DFT results

Crystal; System; Method; Remark; Result
polar orthorhombic (Pca21) Hf0.5Zr0.5O2 with La on 6.25% of the cation sites and Ta on 6.25% of the cation sites; (001) layer under equibiaxial strain of +2%, one Hf14Zr14La2Ta2O64 special quasi-random cell, domain-wall-free switching with interchange of spacer and polar sublayers; r2SCAN+rVV10; -; "volume per cation site (at the transition state) 35.50 Å³; theoretical band gap (at the transition state) 4.3 eV"
gallium nitride; substitutional aluminum on the gallium site complexed with a gallium vacancy defect, spin state with total moment 2 μB for defect charge -1 and 1 μB for defect charge -2; DFT-r2SCAN; "the carrier moves to other atoms on the way, and a lower barrier may exist; such barriers missed their lab check, and real ones can be far lower"; "classical capture barrier from the configuration-coordinate curves (electron capture at charge -1) 0.56 eV; Marcus capture barrier (electron capture at charge -1) 0.31 eV"